Simulation summary

Calculations on TaMnNi2 (P4/mmm) with PBEsol+SOC yield a net magnetization of 0.4 Bohr magnetons per atom.
With r²SCAN+SOC, we obtain for Au7Al3 (C2/m) (lattice fixed to that of Pd7Al3) a density of states within about 0.2 eV of the Fermi energy of 0.223 states/eV per atom.
Calculations on Rh2CuGe (Fm-3m) with GGA-PBEsol yield a density of states within about 0.2 eV of the Fermi energy of 0.396 states/eV per atom, a mean Fermi speed of 5.131 10⁵ m/s, an isotropic shear modulus μ (Hill approximation) of 76.16 GPa, an aggregate Young's modulus Y (VRH) of 205.6 GPa, an elastic stiffness constant C11 of 303.9 GPa and an elastic stiffness constant C12 of 189.8 GPa.
Calculations on Zn2HgTe3 (P1) (-2.4% [001] uniaxial strain) with SevenNet-l3i5+D3(BJ) (machine-learned potential) yield an atomic volume of 27 Å^3/atom.
Calculations on ZnPd3 (P63/mmc) (on the lattice of MnPd3) with TASK yield a density of states within about 0.2 eV of the Fermi energy of 0.908 states/eV per atom.
Calculations on Ga6AlN2As5 (Cm) (-1.2% [010] uniaxial strain) with PET-OMAD-S (machine-learned potential) yield a strain energy per atom of 0.936 meV/atom and an applied uniaxial stress (σ > 0 for tension) of -1.381 GPa.
With r²SCAN, we obtain for NaEuAg2Cu2Ge4 (C222) a density of states within about 0.2 eV of the Fermi energy of 0.545 states/eV per atom, an isotropic shear modulus μ (Hill approximation) of 30.70 GPa, an aggregate Young's modulus Y (VRH) of 80.93 GPa, a largest local magnetic moment (spin contribution) of 6.780 Bohr magnetons, a Poisson's ratio ν_H in the Hill approximation of 0.318 and a longitudinal acoustic velocity (polycrystalline average) of 4.040 km s⁻¹.
Calculations on GdCu2O4 (I41/a) with r²SCAN yield an atomic volume of 11 Å^3/atom.
With SevenNet-l3i5 (machine-learned potential), we obtain for TaTi3V6W2 (R-3m) (50% unlike-species pairs, R-3m ordering) an isotropic shear modulus μ (Hill approximation) of 42.88 GPa, an aggregate Young's modulus Y (VRH) of 120.0 GPa, a highest phonon frequency at q = 0 for the cell used in the calculation of 287.4 cm^-1, an energy relative to the ordered R3m structure of 0.928 meV/atom, a Poisson's ratio ν_H in the Hill approximation of 0.399 and a longitudinal acoustic velocity (polycrystalline average) of 5.353 km s⁻¹.
Calculations on Pt4S (P-421c) with GGA-PBEsol (remark: doubtful: the cell is unstable against strain in DFT) yield an elastic stiffness constant C11 of -27.22 GPa, an elastic stiffness constant C12 of 514.5 GPa, an elastic stiffness constant C13 of 215.7 GPa, an elastic stiffness constant C33 of 244.4 GPa and an elastic stiffness constant C44 of 19.20 GPa.
With HISS, we obtain for Fe5Co6In (Immm) (+0.8% biaxial strain in the (001) plane) a net magnetization of 2.1 Bohr magnetons per atom.
Calculations on Ta8Ge (I4/mmm) with OFR2 (remark: doubtful: it includes the strain energy of another functional's geometry) yield a formation enthalpy of -0.1 eV/atom.
With PET-MAD-S 1.6 (machine-learned potential), we obtain for ScNi2Si3 (I4/mmm) (+1% [100] uniaxial strain) a strain energy per atom of 0.778 meV/atom and an applied uniaxial stress (σ > 0 for tension) of 1.790 GPa.
Calculations on NbTaGe (I4/mmm) with PBEsol+DMFT yield a largest local d moment surviving at long times in the paramagnet of 0.104 Bohr magnetons, an instantaneous d-shell moment (maximum over sites) of 1.742 Bohr magnetons and a quasiparticle mass enhancement of 1.090.
With TM, we obtain for Fe3Ag5CoNi (Pm) a net magnetization of 1.1 Bohr magnetons per atom.
With PET-OMat-S (machine-learned potential), we obtain for VWO5 (Cm) (remark: without LO-TO splitting) a highest-frequency Γ mode without LO–TO splitting of 858 cm^-1.